Simulation summary

PET-OMat-S (machine-learned potential) gives a sheet of ordered TiCl₁.₅Br₁.₅ (+0.5% biaxial strain in its plane) an E(ε) − E(0) of 0.154 meV atom⁻¹ and a mean normal membrane stress (tension positive) of 0.114 N/m. PW91 predicts that B20 CoSi in P2₁3 (-3% biaxial strain in the (001) plane) has an E(ε) − E(0) of 26.11 meV atom⁻¹ and a direction-averaged in-plane stress σip (positive for tension) of -12.97 GPa.